{"compound": "PbPtO3", "space_group": "Cmcm, orthorhombic", "method": "r2SCAN meta-GGA", "hole effective mass (harmonic mean over directions) [m0]": 0.865}